Computed values

crystal & symmetry & system & functional & remark & result \\
\hline
BaPt2Ga2 & P4/nmm & (100) surface, 4.4 Å film & HISS & doubtful & work function 3.2 eV \\
ordered Ba$_{0.5}$Sr$_{0.25}$Ca$_{0.25}$(11$\bar{2}$0) & R3m, rhombohedral & 6.2 Å thick film & rev-vdW-DF2 & doubtful: the cells may differ in a second way, such as a distortion that only some of them made, so their differences needn't come from the stated change & density of states within about 0.2 eV of the Fermi level 1.627 states/eV per atom \\
CdZn$_2$SSe$_2$ & I$\bar{4}$m2, tetragonal & - & SCAN+rVV10 & doubtful: it includes the strain energy of another functional's geometry & formation energy -0.8 eV/atom \\
CaPS3 & - & Se substituting for P in a sheet, 1 in 6 & N12-SX & - & net spin moment of the cell 1 μB \\
FrRb$_2$Ag$_3$As$_2$ & R$\bar{3}$m, rhombohedral & neutral F at an interstitial site, relative to the pure elements, supercell of 32 atoms & r2SCAN & doubtful & formation energy -2.9 eV \\
Hf$_2$VPd$_9$ & P4/mmm, tetragonal & neutral Pd-on-Hf antisite, relative to the pure elements, supercell of 24 atoms & PBEsol & - & formation energy 3.0 eV \\
Sr$_2$AgGe$_2$ & C2/m, monoclinic & neutral C at an interstitial site, supercell of 30 atoms & HSE06 & - & density of states within about 0.4 eV of the Fermi level 0.264 states/eV per atom \\
GdInO$_3$ & P6$_3$cm, hexagonal & Ga dopant on an In site, 1-in-6 replacement & PBEsol & - & lattice constant a 6.292 Å; lattice constant c 12.20 Å; mean distance from the doped site to its 5 nearest neighbours 1.971 Å; change in volume per atom -2.049 % \\
Ba$_2$IrNiZn$_6$(11$\bar{2}$0) & R$\bar{3}$m, rhombohedral & 6.6 Å thick film & LDA & doubtful: it includes the strain energy of another functional's geometry & surface energy 1.4 J/m2 \\
MnFeCo$_3$Ni$_3$ & Pmmm, orthorhombic & Li dopant on a Mn site, 1-in-4 replacement & r2SCAN & - & density of states within about 0.4 eV of the Fermi level 0.714 states/eV per atom; spin polarisation near the Fermi level -60.99 %; net spin moment of the cell 52.23 μB; largest spin moment on one atom 3.524 μB \\
BaAgSeF & P4/nmm & - & PBEsol & - & computed smallest direct gap 1.272 eV \\
ordered Sc$_2$S$_{0.5}$Te$_{2.5}$(100) & C2/m, monoclinic & 8.4 Å thick film & r²SCAN+SOC & - & work function 4.9 eV \\
WMoSe$_3$Te & P$\bar{6}$m2, hexagonal & neutral Se-site vacancy (site 1 of 3), relative to the pure elements, supercell of 48 atoms & r2SCAN & doubtful: it includes the strain energy of another functional's geometry & formation energy 3.2 eV \\
CaMgSi2P4 & I-4 & (100) surface, 15.8 Å film & HSE06 & - & computed smallest direct gap 1.473 eV \\
Sr$_2$Ga$_3$ & C2/c, monoclinic & Ge dopant on a Ga site (site 3 of 3), 1-in-18 replacement & LDA & doubtful: it includes the strain energy of another functional's geometry & substitution energy -0.6 eV \\
Cu$_2$HgSiTeS$_3$ & Cm, monoclinic & - & PET-OMAD-S (machine-learned potential) & - & bulk modulus 69 GPa \\
Fe2O3 & R-3c & - & r2SCAN & doubtful & density of states within about 0.4 eV of the Fermi level 0.283 states/eV per atom; spin polarisation near the Fermi level -97.42 % \\
Ba$_2$CaAl$_2$P$_4$ & C2/m, monoclinic & - & r2SCAN & - & mean electron effective mass 0.35 m_e \\
TaSn$_2$S$_3$Te$_2$Se & Cm, monoclinic & - & r²SCAN+D3(BJ) & - & formation energy -0.5 eV/atom \\
Ga$_2$BP$_3$(010) & Cm, monoclinic & 10.9 Å thick film & HISS & - & ionization energy 5.9 eV \\
Sr2Sn2Se3S & Cm & - & HSE06 & - & formation energy -1.3 eV/atom \\
ordered Cd$_{0.6}$Hg$_{0.4}$Te & Cm, monoclinic & neutral Cd-on-Hg antisite, relative to the pure elements, supercell of 30 atoms & HSE06 & - & formation energy -0.6 eV \\
CuSO$_3$ & C2/m, monoclinic & - & HISS & - & computed gap between filled and empty levels 3.656 eV; largest spin moment on one atom 0.768 μB \\
NaLaOsH$_6$ & F$\bar{4}$3m, cubic & Ba dopant on a Na site, 1-in-8 replacement & PBEsol & - & substitution energy 0.7 eV \\